Calculated properties

* CaIrMnSi2 [I-4m2, No. 119]: N12 formation energy -0.73 eV/atom
* BeZn3SeTe3 [Pmm2, No. 25]: r²SCAN+D3(BJ) formation energy -0.56 eV/atom
* In5GaAs4Sb2 [C222]: r²SCAN+rVV10 formation energy -0.28 eV/atom
* Mn6SSe2Te3 [Pm]: PBEsol (remark: not the ground state) formation energy -0.02 eV/atom
* Mg2CdZnO4 [Cm, No. 8]: HSE06 formation energy -1.97 eV/atom
* Al6AsPS4 [C2/m]: PBEsol formation energy -0.57 eV/atom
* Be2SnZn2S5 [Imm2, No. 44]: HSE06 formation energy -0.82 eV/atom
* CaCu2 [Imma]: MACE-MPA-0 (machine-learned potential) formation energy -0.13 eV/atom
* HfVZn [P4/nmm, No. 129]: PBEsol formation energy -0.01 eV/atom
* VWRhNi [Pmmm]: r2SCAN formation energy -0.17 eV/atom
* SrPdF6 [Fm-3m, No. 225]: r2SCAN formation energy -2.52 eV/atom
* Ba2TiSnSe6 [Fm-3m]: TPSS formation energy -1.20 eV/atom